Simulation summary

Li2TlAsI6 (R-3), under uniaxial strain of +2% in the [0001] direction / optB88-vdW / volume 38.2 Å³ per atom
YNi2Zn4 (I4/mmm) / HSE06 / density of states within about 0.2 eV of the Fermi level 0.373 states/eV per atom